Mo4ZnAlC2 (P-6m2)
functional: DFT (r2SCAN)
ε″ (interband, 0.5 eV): 30
ε″ (interband, 0.75 eV): 31
ε″ (interband, 1 eV): 23
ε″ (interband, 1.25 eV): 28
ε″ (interband, 1.5 eV): 30
ε″ (interband, 2 eV): 16

C16 Zr2Ni
functional: DFT (r2SCAN)
ε_1 at 633 nm: -10
ε_2 at 633 nm: 22

Ca2Ag3Ge2 (C2/m)
functional: DFT (r2SCAN)
principal EFG component V_zz at the Ca site: 1.07 ×10²¹ V/m²
electric field gradient asymmetry η at the calcium nucleus: 0.33
absolute value of the nuclear quadrupole coupling constant of calcium: 1.06 MHz
highest Ca NQR frequency: 0.225 MHz
principal EFG component V_zz at the Ge site: 8.93 ×10²¹ V/m²
electric field gradient asymmetry η at the germanium nucleus: 0.96

ZrCu2P2 (Cmcm)
functional: DFT (r2SCAN)
enthalpy of formation: -0.70 eV/atom